Rb2ZnO2 in I4/mmm by r²SCAN+rVV10 with independent particles and HSE06's gap, at long wavelengths -> long-wavelength birefringence in the independent-particle approximation 0.180, static refractive index in the independent-particle approximation 1.70
ZrSe2 in Fd-3m by r²SCAN with independent particles and r²SCAN's gap, at long wavelengths -> long-wavelength birefringence in the independent-particle approximation 0.000, static refractive index in the independent-particle approximation 3.46
tetragonal BaS3 in #113 by r²SCAN+rVV10 with independent particles and HSE06's gap, at long wavelengths -> long-wavelength birefringence in the independent-particle approximation 0.138, static refractive index in the independent-particle approximation 2.39
rhombohedral ordered InSe0.75S0.25 in #160 by r²SCAN+rVV10 with independent particles and HSE06's gap, at long wavelengths -> long-wavelength birefringence in the independent-particle approximation 0.170, static refractive index in the independent-particle approximation 2.71